{"formula": "Cu1 Rh2", "sg": "P-3m1", "xc": "vdW-DF2", "mean density of states in a window of roughly ±0.2 eV centred on EF [states/eV per atom]": 1.480, "Fermi velocity averaged over the Fermi surface [10⁵ m/s]": 3.197}
{"formula": "EuAgSF", "sg": "P4/nmm", "xc": "r2SCAN meta-GGA", "mean density of states in a window of roughly ±0.2 eV centred on EF [states/eV per atom]": 2.163, "spin polarisation near the Fermi level [%]": 98.50, "GH [GPa]": 30.56, "polycrystalline Young's modulus (Hill) [GPa]": 79.83, "C11 [GPa]": 119.7, "C12 [GPa]": 45.96}
{"formula": "ordered Ba0.5Sr0.5Al2O4", "sg": "P-31m", "xc": "r²SCAN+D4", "electron band mass [m0]": 0.41}
{"formula": "Ru1 Ta3", "sg": "Fm-3m", "xc": "DFT (PBEsol)", "computed energy band gap [eV]": 0.00}